Calculations on CsCuO (space group I4/mmm, #139) (temperature: 300) with Boltzmann equation in PET-MAD, on a structure that the potential relaxed and DFT didn't yield an average lattice thermal conductivity at room temperature from the Boltzmann transport equation with a machine-learned potential of 1.17 W/mK, a lattice thermal conductivity along the most conductive direction at room temperature from the Boltzmann transport equation with a machine-learned potential of 1.36 W/mK, a lowest directional lattice thermal conductivity at room temperature from the Boltzmann transport equation with a machine-learning interatomic potential of 1.07 W/mK, a max/min LTC anisotropy at room temperature (MLIP-BTE) of 1.27, an isotopically pure mean κ_L at room temperature (MLIP, BTE) of 1.17 W/mK and a mean ratio of phonon linewidth to phonon frequency at room temperature from the Boltzmann equation with MLIP force constants of 4.39 %.